Task: estimate the HSE06 on r2SCAN+rVV10 geometries result for antipolar orthorhombic Pbca Hf0.5Zr0.5O2 with a scandium cation fraction of 12.5% and a compensating oxygen-vacancy concentration of 3.12% of O sites (on a (111) polar-phase template at +2% epitaxial strain, in its own energetically favored orientation, one Hf14Zr14Sc4O62 quasirandom configuration) (remark: not checked against measurements; the polar phase is strongly distorted).
Answer: energy relative to the polar orthorhombic Pca2_1 film -2.3 meV per formula unit